Calculated properties

Within r2SCAN ΔSCF on r2SCAN+rVV10 geometries, a surface Zr atom (bonded to 6 O, and to F of the adsorbate; 1.4 Å below the adsorbate-free surface's top heavy atom; one of 2 alike) beside reacted F2 (split into 2 × F (on Zr)) on hydroxylated m-ZrO2(-111) at a bridging OH coverage of 4.5 nm⁻² (coverage 0.75 × 10¹⁴ cm⁻²) (remark: its lab check passed, but had no case like this; other products may be lower; less sure for a transition metal in a compound) is found to have a Zr 3d5/2 binding energy shift relative to the substrate peak of 0.20 eV, an initial-state Zr 3d5/2 chemical shift referenced to the substrate signal of -0.02 eV and a screening component of the substrate-referenced zirconium 3d5/2 binding-energy shift of 0.22 eV.